[HSE06 hybrid DFT] Ca5Sb2Te2 (space group No. 64): calculated band-gap energy = 1.3 eV
[HSE06 hybrid DFT] c-ZrO2: calculated band-gap energy = 5.0 eV [expt.: band gap = 5.7 eV (cubic)]
[HSE06 hybrid DFT] Rb2LiNbS4 (space group No. 70): calculated band-gap energy = 3.3 eV
[HSE06 hybrid DFT] RbLaCdTe3 (space group Cmcm): calculated band-gap energy = 2.4 eV